At the SevenNet-l3i5 (machine-learned potential) level, a neutral vacancy on the oxygen sublattice (VO) (site 2 of 2) in O₆RuSr₂Ti [No. 87] (pure-element reservoirs, 30-atom supercell) shows a formation energy of 3.70 eV.

According to PET-OMat-S (machine-learned potential), Li2Zn2AsP [P-4m2] has a volume of 16.8 Å3/atom.

According to DFT-PBEsol, a neutral vacancy on the cadmium sublattice (VCd) (site 6 of 6) in Cd₃Se₂Te [No. 156] (36-atom supercell) (remark: doubtful) has a net spin magnetization integrated over the cell of 0.335 μ_B and a highest spin moment of any atom of 0.040 μ_B.

At the r2SCAN+rVV10 level, a sheet of NbSSe [R3m] (1 layer) (remark: doubtful) shows an electron work function of 6.03 eV.

At the PET-OMat-S (machine-learned potential) level, a neutral vacancy on the arsenic sublattice (VAs) (site 6 of 7) in Al₆As₇Ga [No. 8] (pure-element reservoirs, 42-atom supercell) shows a formation energy of 3.70 eV.

At the PET-OMAD-S (machine-learned potential) level, PdPtZn₂ [No. 63] shows a lowest zone-center optical phonon frequency (negative if imaginary) of 71.97 cm⁻¹.

At the DFT-PBE level, a boron-for-gallium substitution (BGa) in AlGaN₂ [No. 156] (1 in every 9 substituted) shows an a of 3.137 Å, a c-axis length of 5.082 Å, an average distance from the dopant site to its 4 nearest neighbors of 1.663 Å and a relative change in mean atomic volume of -3.312 %.

At the r2SCAN+rVV10 level, BN [P-6m2] (remark: doubtful: it includes the strain energy of another functional's geometry) shows a formation energy from the elements of -1.45 eV/atom. Experiment gives BN (hexagonal (graphite-like), P63/mmc) a formation enthalpy of -254 kJ/mol.

According to SevenNet-l3i5 (machine-learned potential), a neutral vacancy on the tin sublattice (VSn) (site 1 of 6) in GeO₈Sn₃ [No. 25] (pure-element reservoirs, 24-atom supercell) has a formation energy of 11.39 eV.

At the rSCAN level, a sheet of GeSb2Se4 [R3m] (1 layer) (remark: doubtful) shows an E_vac − E_VBM of 5.02 eV.

According to DFT-r2SCAN, an aluminum-for-cadmium substitution (AlCd) in Cd₃Nb₂P₄ [No. 215] (1 in every 12 substituted) has a substitution energy of -1.01 eV.

According to r2SCAN+D3(BJ), a sheet of bismuth tellurium chloride (BiTeCl) [No. 186] (3-layer slab) has a cleaving energy of 0.34 J m-2.

According to DFT-r2SCAN, a (110)-oriented surface of Ge₂SiSn [No. 122] (6.3 Å thick hydrogen-passivated film) has a nucleus-to-nucleus film thickness excluding hydrogen atoms of 4.288 Å and a smallest separation between two non-hydrogen atoms of 2.377 Å.

At the DFT-PBEsol level, a (10-10)-oriented surface of GaMgY [No. 189] (film thickness 18.5 Å) (remark: doubtful: it includes the strain energy of another functional's geometry) shows a γ_surf of 1.45 J m-2.

At the DFT-PBE level, a sheet of Pt2TeS3 shows an E_vac − E_VBM of 5.72 eV.

According to DFT-PBE, the (100) surface of In3P2As [I-4m2] (6.4 Å film) has a computed band gap E_g of 0.62 eV.